According to r2SCAN+rVV10, one Pt atom on a substrate-free GaSe single layer with an isolated Se vacancy in the uppermost Se plane (adsorption minimum, atom coming from beneath the sheet) (remark: this method missed its lab check) has a z (mid-plane of the sheet = 0) of -2.22 Å. At the RPBE + transition-state theory with r2SCAN vibrations level, LuSi in Cmcm (stoichiometric crystal) (remark: the same calculation in r2SCAN missed its lab check on diffusion in compounds; a lower path may exist) shows an Ea of the net-transport (non-tracer) diffusivity of Si along b at 300 °C of 4.48 eV, a log₁₀ of the b-axis Si diffusivity for net mass transport (not the tracer diffusivity) in cm²/s at 100 °C of -59.7, a log₁₀ of the b-axis Si diffusivity for net mass transport (not the tracer diffusivity) in cm²/s at 300 °C of -38.6 and a log₁₀ of the b-axis Si diffusivity for net mass transport (not the tracer diffusivity) in cm²/s at 400 °C of -32.8. According to PBEsol on HSE06 geometries, a platinum atom occupying a gallium lattice site (Pt_Ga) in InGaZnO4 in P2/m (Ga and Zn ordered in rows, charge 0, spin 1/2, about Cs symmetry, nucleus: Pt with 5 O at 2.02 to 2.18 Å, part of the defect and with the most spin) (remark: transition-metal guests' couplings missed their lab check; the orbital term is left out, and may be large) has a b(¹⁹⁵Pt) (A∥ = a_iso + 2b) of 225 MHz. At the DD-PBE0 on HSE06 geometries level, C on O's site in wurtzite ZnO in P63mc (charge -1, spin 1/2, about C1 symmetry, nucleus: Zn with 1 C at 1.97 Å and 3 O at 2.00 to 2.04 Å, 1.97 Å from the atom with the most spin) (remark: the isotropic part lacks core polarization) shows an isotropic part of the zinc-67 hyperfine coupling of 53.2 MHz and a ⁶⁷Zn dipolar hyperfine coupling T (A∥ = a_iso + 2T) of 6.34 MHz.